DFT results

first transition state, in water, for H<sub>2</sub>O<sub>2</sub> cleaving the In-O bond of In(OH)<sub>2</sub>(H<sub>2</sub>O)-OIn(OH)<sub>2</sub>(H<sub>2</sub>O) (cluster representation of In<sub>2</sub>O<sub>3</sub>) without breaking its own O-O bond, 3 further explicit waters, etchant at 1 mol/L, a path on which the metal first binds the new group; at this point: In-O forms and H transfer by ωB97M-V/SMD//B3LYP-D4 → Wiberg bond index of the In–O bond to the leaving group 0.36, charge of the central In in Knizia's intrinsic atomic orbital scheme 1.53 e, q<sub>IAO</sub>(leaving O) -0.91 e, Wiberg index of the developing In···O bond 0.26
aqueous In–O cleavage intermediate of InF<sub>2</sub>(H<sub>2</sub>O)-OIn(OH)<sub>2</sub>(H<sub>2</sub>O) (cluster model for In<sub>2</sub>O<sub>3</sub>) with H<sub>3</sub>PO<sub>4</sub> as the attacking reagent, 3 further explicit waters, etchant at 1 mol/L, a path on which the metal first binds the new group; at this point: with the bond whole and a new group other than water on the metal by ωB97M-V/SMD//B3LYP-D4 → Wiberg bond index of the In–O bond to the leaving group 0.36, charge of the central In in Knizia's intrinsic atomic orbital scheme 1.62 e, q<sub>IAO</sub>(leaving O) -0.89 e